Within DFT (r2SCAN), KInC2O6 in R-3, rhombohedral ((0001) biaxial strain, ε = +0.8%) is found to have a lattice constant a of 5.002 Å, a lattice constant c of 18.34 Å, a density of 3.434 g/cm³, a mean distance to the nearest neighbour of 1.517 Å, a shortest distance from K to its first shell of neighbours of 2.722 Å and a longest distance from K to its first shell of neighbours of 2.722 Å.